Simulation summary

The reaction O-Ta(NMe2)2(OH)2* + H2O → O-Ta(NMe2)(OH)3* + HNMe2 (co-reactant's ligand exchange; following O-H* + Ta(NMe2)5 → O-Ta(NMe2)4* + HNMe2 and then O-Ta(NMe2)4* + H2O → O-Ta(NMe2)3(OH)* + HNMe2 and then O-Ta(NMe2)3(OH)* + H2O → O-Ta(NMe2)2(OH)2* + HNMe2; the grafted Ta is bonded to one O and one OH of the surface) on low-cristobalite SiO2(101) carrying 4.9 single (Q³) SiOH groups per 100 Å² (1.63 nm² supercell) was studied in r²SCAN+rVV10 (remark: charges from the smooth valence density), where its Bader charge of the reacting Ta atom at the transition state equals 2.88 e and its Bader charge of the reacting N atom at the transition state equals -1.25 e.